Computed values

compound	system	theory	shortest Ge-Mo distance from the solute [Å]	Bader charge on the Ge solute atom [e]	site volume of the Ge solute from Voronoi tessellation [Å3]
Ge at the Σ5 symmetric tilt grain boundary with [001] tilt axis and (310) GB plane in bcc Mo	site of lowest segregation energy, one solute atom per 0.78 nm²	DFT (r2SCAN)	2.54	-0.61	16.3